amorphous HfO2 with 6.7 F per nm², with adsorbed N2 (molecular adsorption, coverage 0.84 nm⁻²) was studied in r2SCAN+rVV10 (remark: one small patch, and a learned potential made the glass; the surface is metastable, as it has a lower form), where its surface deformation energy equals 0.05 eV, its deformation energy of the adsorbate equals 0.00 eV, its interaction term of the adsorption energy, with adsorbate and surface in their deformed geometries equals -0.47 eV, its nonlocal dispersion contribution to the adsorption energy equals -0.11 eV, its ΔE_ZPE on adsorption equals 0.05 eV and its harmonic wavenumber of the highest-frequency adsorbate mode equals 2452 cm⁻¹.
The band of the Hf-O stretch of O bonded to Hf and Si (mixed with the Hf-O stretch of OH bonded to Hf; one mode per cell) at the reacting site after the step Hf-O-H* + SiH(NMe2)3 → Hf-O-SiH(NMe2)2* + HNMe2 (earlier: HfCl4 binds at O-H and loses Cl as HCl, then H2O replaces the grafted group's Cl with OH, releasing HCl (three times)) on α-cristobalite SiO2(101) with 4.9 single silanols per nm² (1.6 nm² cell) was studied in rev-vdW-DF2 (remark: the product may have lower forms), where its ⟨d⟩ of the stretching bonds equals 2.072 Å.